DFT results

MoS2, sheet | PBE | E<sub>vac</sub> − E<sub>CBM</sub> 4.2 eV
Sn<sub>2</sub>Si<sub>3</sub>C<sub>4</sub>Ge in No. 160 | revTPSS | near-Fermi-level density of states (DOS, window half-width ≈ 0.2 eV) 0.179 states/eV per atom
ZrNb2WN4 in Cm | MACE-MPA-0 (machine-learned potential) | Hill shear modulus 118.6 GPa | VRH-averaged elastic modulus E 313.7 GPa | Hill-averaged Poisson ratio 0.322 | longitudinal sound speed in the polycrystalline material 6.851 km s⁻¹ | polycrystalline transverse sound velocity 3.508 km s⁻¹ | Debye temperature derived from elastic moduli 524.0 K
isoferroplatinum (Pt<sub>3</sub>Fe) | EAM (force field) (remark: not the ground state) | bulk modulus K 275 GPa
Y<sub>2</sub>O<sub>2</sub>Te in No. 139 | PBEsol | cell volume per atom 19 Å^3/atom
VN in Fm-3m, on the lattice of NbN | PBE (remark: doubtful) | near-Fermi-level density of states (DOS, window half-width ≈ 0.2 eV) 1.306 states/eV per atom
Co<sub>2</sub>PtNi in No. 65 | PBEsol | theoretical density 13.03 g cm⁻³ | average distance from each atom to its closest neighbor 2.529 Å | lattice constant a 5.059 Å | b lattice parameter 7.259 Å | c 2.580 Å | average distance from the Co site to its 12 nearest neighbors 2.558 Å
TaNbO<sub>4</sub> in No. 14, +3% uniaxial strain along [100] | PBE | near-Fermi-level density of states (DOS, window half-width ≈ 0.4 eV) 0.431 states/eV per atom